compound; space group; method; remark; heat of formation [eV per atom]
RuZrSi; Pnma; r²SCAN; -; -0.99
Al2B6P2Sb5As; Cm; r²SCAN; -; 0.26
Zn6Se5Te; P-3m1; HSE; doubtful: it includes the strain energy of another functional's geometry; -0.49
NbWCd2N4; P-6m2; RPA@PBEsol; doubtful: it includes the strain energy of another functional's geometry; -0.16
In2AgAu2Co; R3m; r2SCAN+rVV10; doubtful: it includes the strain energy of another functional's geometry; 0.09
TiTa2Cu; P4mm; RPA@r2SCAN; -; 0.07
Al4NiCoAg2; P4mm; rVV10; doubtful: it includes the strain energy of another functional's geometry; -0.30
SnNi2Sb; P-6m2; vdW-DF2; -; 0.00
In2ZnLu6; P-62m; GGA-PBEsol; -; -0.27
NiAs-type IrSb; -; r²SCAN; -; -0.23
strontium yttrium ruthenate; C2/m; TM; doubtful: it includes the strain energy of another functional's geometry; -2.57
Al3Ni2Ru4Ti3; P-3m1; TM; doubtful: it includes the strain energy of another functional's geometry; -0.74
Cr2Cu2Pb2TeS5; Pm; GGA-PBEsol; -; -0.40
Zn4Cu4ScYSr2; C2/m; HSE; -; -0.22
CdTa2; I4/mmm; HSE; -; 0.33
AlGaSb2; P63mc; TPSS; doubtful: it includes the strain energy of another functional's geometry; 0.09